Computed values

When the etch step (*Si)3Si• + CF3I(g) → (*Si)3SiI + CF3(g) (the dangling bond taking I from CF3I) on Si(111) terminated with one F per outermost Si atom (1.15 nm² cell) is calculated with HSE06-D3(BJ)//r²SCAN+rVV10 (remark: not checked against measurements), the adsorption energy of the unreacted molecule (negative = exothermic) is -0.44 eV, the E$_{rxn}$, isolated reactants to isolated products is -0.75 eV, the energy of the adsorbed products relative to the separated reactants, before desorption is -0.87 eV and the desorption energy of the volatile product is 0.12 eV.